Computed values

180° domain wall on the (101̄0) plane in wurtzite AlN, m-plane IDB*, +1% basal-plane biaxial strain
functional: r²SCAN+rVV10
remark: not checked against measurements; small changes of the gap are unreliable
theoretical bandgap energy (of a single domain, on the supercell's k-mesh): 4.7 eV
theoretical bandgap energy (with the walls, on the supercell's k-mesh): 4.6 eV
VBM shift relative to a single domain: 0.08 eV
conduction band edge relative to a single domain's: -0.03 eV

perovskite BaTiO3 with 7 Sn for Ti in 8 formula units, one quasi-random cell, stress-free, space group Pm-3m
functional: DD-PBE0 on r²SCAN+rVV10 geometries
remark: not checked against measurements
theoretical bandgap energy: 3.6 eV

perovskite SrTiO3 with 1 Cd for Sr in 8 formula units, stress-free, space group C2
functional: DD-PBE0 on r²SCAN+rVV10 geometries
remark: not checked against measurements
theoretical bandgap energy: 3.5 eV

Zn/Hf co-substituted wurtzite AlN with cation-site fractions of 8.33% Zn and 8.33% Hf, (0001) thin film under -2% biaxial strain, one quasirandom Al₄₀Zn₄Hf₄N₄₈ supercell
functional: r2SCAN meta-GGA
remark: the same calculation in HSE06 missed its lab check
theoretical bandgap energy (counting any defect levels): 3.0 eV

antipolar orthorhombic (Pbca) Hf0.5Zr0.5O2 with Al on 6.25% of the cation sites, Ge on 3.12% of the cation sites and compensating vacancies on 1.56% of the O sites, stress-free, one quasi-random Zr15Hf14Al2GeO63 cell
functional: HSE06 on r²SCAN+rVV10 geometries
remark: not checked against measurements
theoretical bandgap energy (counting any defect levels): 5.3 eV

wurtzite AlN with 25% In on the cation sublattice, zero stress, one Al₃₆In₁₂N₄₈ special quasirandom structure (SQS)
functional: HSE06 hybrid DFT
remark: this method missed its lab check
theoretical bandgap energy (counting any defect levels): 3.7 eV

wurtzite AlN with Ca on 2.08% of the cation sites and O on 2.08% of the anion sites, zero stress, one Al₄₇CaN₄₇O special quasirandom structure (SQS)
functional: DFT (PBEsol)
remark: the same calculation in HSE06 missed its lab check
theoretical bandgap energy (counting any defect levels): 3.7 eV

wurtzite GaN alloyed with Sc at 41.7% of cation sites, where Sc-containing and Sc-free basal cation planes alternate, zero stress, Ga₂₈Sc₂₀N₄₈ supercell, lowest-energy unconstrained polarization switching path found for 48 formula units
functional: HSE06 on r²SCAN+rVV10 geometries
theoretical bandgap energy (at the transition state): 3.1 eV